Simulation summary

TiO2 [Fd-3m], +2.4% biaxial strain parallel to (001) by LAK => total energy per atom referenced to zero strain 6.400 meV per atom, average in-plane normal stress (+ tensile, − compressive) 1.650 GPa